DFT results

Mg2SrN2 (space group P-3m1), substitutional aluminum on the magnesium site, under the most favorable growth conditions for the defect
functional: r2SCAN with HSE06 band edges
formation energy with Fermi level at valence band top (charge +1): -1.31 eV
formation energy with Fermi level at valence band top (charge 0): 1.59 eV

C16H17N3O4 (space group P-1), hydrogen-site vacancy, 2i site at (0.19, 0.44, 0.7), in equilibrium with the host's decomposition products
functional: r2SCAN+rVV10 with HSE06 band edges
remark: further charges may be stable
formation energy with Fermi level at valence band top (charge 0): 1.88 eV
formation energy with Fermi level at valence band top (charge -1): 3.55 eV